Computed values

1. InSc3N2As2 (P3m1): PBEsol atomic volume 20.0 Å^3/atom